With r2SCAN, we obtain for K2LaIO6 (Fm-3m) a number of electrons in occupied 3p states per K atom of 6.0, a potassium 3p band centre (filled states only, valence band top at zero) of -11.71 eV, a number of electrons in occupied 5d states per La atom of 1.3, a lanthanum 5d band centre (filled states only, valence band top at zero) of -2.93 eV, a number of electrons in occupied 4f states per La atom of 0.3 and a lanthanum 4f band centre (filled states only, valence band top at zero) of -1.84 eV. With r2SCAN, we obtain for Ca4Rh3C5 (C2/m) a plasma frequency of 2.15 eV, a √⟨v_F²⟩ of 3.34 ×10⁵ m/s, a ρλ of 39.5 ×10⁻¹⁶ Ω m², a lowest Drude plasma frequency of 0.40 eV, a largest intraband plasma frequency of 3.38 eV and a best-axis ρλ of 17.4 ×10⁻¹⁶ Ω m². Calculations on MnSnO3 (manganese metastannate) (R-3c) with r2SCAN+U yield an electron effective mass in the ab plane of 0.28 m₀ and a c-axis electron effective mass of 0.27 m₀. Calculations on Fe2Rh4InAl (P4/mmm) with r2SCAN yield a magnetic moment on the rhodium atom of 0.59 μ_B.